Calculated properties

| compound | case | theory | remark | shift of the electron Schottky barrier at the upper interface relative to the unmodified interface [eV] |
|---|---|---|---|---|
| shorted FeCAP made of (001)-oriented Pca21 Hf₀.₅Zr₀.₅O₂ and (111)-oriented, titanium-terminated TiN electrodes | 8 cation planes, ordered alloy model, TiN in the rock-salt structure strained to fit the film, abrupt interfaces with a single polar domain, P counted from cubic fluorite, top-interface first electrode plane with its metal swapped for Al, polarized away from the top interface | r2SCAN+rVV10 | not checked against measurements; the film became distorted at an interface; the reference film became distorted at an interface | -0.12 |
| ferroelectric o-phase (Pca21) Hf₀.₅Zr₀.₅O₂ (001) layer between two grounded W (110) contacts | film 8 cation planes thick, ordered alloying, bcc W at the film's in-plane lattice constant, sharp monodomain, cubic fluorite reference for P, Pt monolayer substituting the top electrode's film-side first plane, polarization pointing from the top interface toward the bottom | PBEsol on r2SCAN+rVV10 geometries | not checked against measurements; an electrode reconstructed | 0.67 |
| ferroelectric o-phase (Pca21) Hf₀.₅Zr₀.₅O₂ (001) layer between two grounded Mo (110) contacts | N = 8 cation planes, ordered solid solution, bcc Mo coherently strained to the film, abrupt single-domain slab, P measured from cubic Fm-3m fluorite, one monolayer of Ru in place of the top electrode's first plane, polarized toward the top interface | RPBE on r2SCAN+rVV10 geometries | not checked against measurements; an electrode reconstructed | 1.03 |